With HSE, we obtain for Ba4Bi2S (I4/mmm) (at 1.5 GPa) a volume per atom of 42.6 Å3/atom.
With r²SCAN, we obtain for SrCaO2 (No. 166) a volume per atom of 15.5 Å3/atom.
With r²SCAN, we obtain for Ba4NiBiO8 (No. 65) (+4.5% strain along the [001] axis, no transverse cell relaxation) an avg. NN distance rNN of 2.226 Å, a d_min(O–first shell) of 1.954 Å and a maximum first-shell O–neighbour separation r_max of 2.175 Å.
Calculations on 2H-SiGe with LDA yield a theoretical direct gap Eg,dir of 0.437 eV.
With HSE06+D3, we obtain for Ga4S4TeSe (No. 8) a volume per atom of 23.6 Å3/atom.
With TPSS, we obtain for Cr2Rh3 (No. 139) (+2.25% shear deformation between [110] and [001]) an electronic DOS in a window of about ±0.2 eV centered on the Fermi energy of 0.982 states/eV per atom.
Calculations on InSe (I4/mmm) (-0.5% biaxial strain in the (001) plane) with OFR2 yield an electronic DOS in a window of about ±0.2 eV centered on the Fermi energy of 0.124 states/eV per atom, a strain energy Es of 0.570 meV per atom and a mean in-plane normal stress in the tension-positive convention of -0.604 GPa.
With HSE, we obtain for Sr2LaTaO6 (No. 148) (keeping the Ba2LaTaO6 lattice) a single-crystal elastic constant C33 of 178.7 GPa, a single-crystal elastic constant C44 of 49.93 GPa, a Poisson's ratio νH in the Hill approximation of 0.271, a longitudinal wave velocity of the polycrystalline aggregate of 5.310 km/s, a transverse sound velocity vt of the polycrystalline aggregate of 2.974 km/s and a θD from the mean sound velocity of 390.5 K.
With HSE, we obtain for ZrTiSe3Te (Cm) (-3% biaxial strain in the (100) plane, other dimensions held) an electronic DOS in a window of about ±0.2 eV centered on the Fermi energy of 0.120 states/eV per atom.
Calculations on hafnium trisulfide (No. 11) (+1.5% strain applied along the [100] axis) with GLLB-SC yield an orientationally averaged effective hole mass (harmonic average) of 0.899 m₀.
With r²SCAN, we obtain for In3As2Sb (No. 71) an electronic DOS in a window of about ±0.2 eV centered on the Fermi energy of 0.514 states/eV per atom.
With GGA-PBEsol, we obtain for Nb5Ir (No. 12) a θD from the mean sound velocity of 354.4 K.